{"formula": "C20H16Br2", "sg": "P-1, #2", "case": "(001)-plane biaxial strain: +0.8%", "xc": "HSE06+D3", "calculated Eg (direct) [eV]": 4.358, "strain energy [meV per atom]": -0.030, "average in-plane normal stress (+ tensile, − compressive) [GPa]": -0.002}
{"formula": "Mo2O2ICl7", "sg": "P1, #1", "case": "at 1 gigapascals", "xc": "rev-vdW-DF2", "calculated Eg (direct) [eV]": 0.576}
{"formula": "Ca3AsClBr2", "sg": "P4/mmm, #123", "xc": "revPBE0", "calculated Eg (direct) [eV]": 3.346}
{"formula": "C3S8", "sg": "P-1, #2", "case": "at 1.5 gigapascals", "xc": "HSE06+D3(BJ)", "calculated Eg (direct) [eV]": 2.420}
{"formula": "W2SnS6", "sg": "P3m1, #156", "case": "(0001)-plane biaxial strain: -2%", "xc": "HSE06+D3(BJ)", "calculated Eg (direct) [eV]": 1.852}
{"formula": "fcc Ar", "xc": "SCAN", "calculated Eg (direct) [eV]": 9.453, "observed": "band gap = 14.15 eV (fcc)"}
{"formula": "C7H16F3NO3S", "sg": "P-1, #2", "xc": "HSE06+D3", "calculated Eg (direct) [eV]": 7.960}
{"formula": "Au5PS4Cl2", "sg": "Cm, #8", "xc": "GGA-PBEsol", "calculated Eg (direct) [eV]": 1.390}
{"formula": "InAl3BP5", "sg": "R3m, #160", "xc": "B3LYP", "calculated Eg (direct) [eV]": 1.524, "median optical transition energy [eV]": 6.147}
{"formula": "alpha-As2Te3", "case": "uniaxial strain ε = +1% along [001]", "xc": "rev-vdW-DF2", "calculated Eg (direct) [eV]": 0.456, "observed": "unstrained As2Te3 (monoclinic, C2/m): band gap = 1.0 eV (0 K)"}
{"formula": "ScAl6GaN8", "sg": "P3m1, #156", "case": "uniaxial strain ∥ [0001]: +3.6%, transverse dimensions constant", "xc": "GGA-PBEsol", "calculated Eg (direct) [eV]": 2.938}
{"formula": "C2As2F12N2Te4", "sg": "P21/c, #14", "xc": "r2SCAN+rVV10", "calculated Eg (direct) [eV]": 1.712}
{"formula": "CdHgZnS3", "sg": "P3m1, #156", "xc": "GW (G0W0 from LDA)", "calculated Eg (direct) [eV]": 1.170}
{"formula": "Sc2In2Al3N7", "sg": "Cm, #8", "xc": "HSE", "calculated Eg (direct) [eV]": 3.447}
{"formula": "CoI3", "sg": "C2/m, #12", "case": "uniaxial strain ε = +1.6% along [010]", "xc": "GLLB-SC", "calculated Eg (direct) [eV]": 1.141}
{"formula": "C6H3F3", "sg": "C2/c, #15", "xc": "HSE06+D3(BJ)", "calculated Eg (direct) [eV]": 5.662}
{"formula": "In2ZrCl6", "sg": "P-31m, #162", "case": "at 4.5 gigapascals", "xc": "r2SCAN+rVV10", "calculated Eg (direct) [eV]": 1.561}
{"formula": "C2H6N10O2", "sg": "P-1", "case": "-2% biaxial strain in the (001) plane", "xc": "DFT-LDA", "calculated Eg (direct) [eV]": 3.379}
{"formula": "CuGaTeS", "sg": "Cc, #9", "case": "(001)-plane biaxial strain: +2%", "xc": "B3PW91", "calculated Eg (direct) [eV]": 1.827}
{"formula": "ilmenite CdSnO3", "sg": "R-3", "xc": "evGW@r2SCAN", "calculated Eg (direct) [eV]": 3.145, "observed": "band gap = 3.07 eV (ilmenite)"}
{"formula": "C17H22B10", "sg": "P-1, #2", "case": "at 0.5 gigapascals", "xc": "DD-RSH-CAM", "calculated Eg (direct) [eV]": 3.775}
{"formula": "C10H14MgN4O8", "sg": "P-1, #2", "case": "at 3 gigapascals", "xc": "r2SCAN+rVV10", "calculated Eg (direct) [eV]": 3.437}
{"formula": "Y6MoO12", "sg": "R-3", "xc": "GGA-PBEsol", "calculated Eg (direct) [eV]": 2.386}
{"formula": "NaGaW2O8", "sg": "P-3m1, #164", "xc": "DD-r2SCANH", "calculated Eg (direct) [eV]": 7.895, "median optical transition energy [eV]": 11.81}
{"formula": "MgCdZn4Se6", "sg": "P3m1, #156", "case": "uniaxial strain ε = -0.75% along [1-100]", "xc": "r²SCAN", "calculated Eg (direct) [eV]": 1.472}
{"formula": "C4H12Si", "sg": "Pnma, #62", "case": "at 4 gigapascals", "xc": "r2SCAN+rVV10", "calculated Eg (direct) [eV]": 6.901}
{"formula": "Ti2PtNiSi2", "sg": "R3m, #160", "xc": "DFT-LDA", "calculated Eg (direct) [eV]": 1.238}
{"formula": "Ba2AuN", "sg": "R-3m, #166", "xc": "B1WC", "calculated Eg (direct) [eV]": 1.231}
{"formula": "AgSbSe", "sg": "Pnma, #62", "case": "uniaxial strain ∥ [001]: +1.6%, transverse dimensions constant", "xc": "HSE", "calculated Eg (direct) [eV]": 0.668}
{"formula": "ordered Ga0.8Al0.2As", "sg": "I-4, #82", "xc": "GW (G0W0 from PBE)", "calculated Eg (direct) [eV]": 1.560, "observed": "Ga0.8Al0.2As (alloy, F-43m): band gap = 1.7 eV (film, host layers of quantum well solar cell)"}
{"formula": "SrTa2O6", "sg": "P4/mmm", "xc": "r2SCAN0", "calculated Eg (direct) [eV]": 5.285, "observed": "SrTa2O6 (orthorhombic, Pnma): band gap = 4.4 eV"}
{"formula": "Ac2SiI2", "sg": "P-3m1, #164", "xc": "SCAN0", "calculated Eg (direct) [eV]": 1.617}